First-principles data

| Formula | Symmetry | Case | Functional | Calculated VBM–CBM gap [eV] |
|---|---|---|---|---|
| Au1 Cu2 Ni1 Sn2 | C2/m | - | PBEsol | 0.00 |
| KIrSe2 | R-3m | (11-20) surface, 5.8 Å film | TASK | 0.00 |
| Bi1 Ca1 I1 O2 | I4mm | (100)-oriented surface, 4.0 Å thick | r2SCAN | 2.93 |
| Hf2 S2 Se4 Ti1 | C2/m | freestanding sheet, layer count 2 | rVV10 | 0.18 |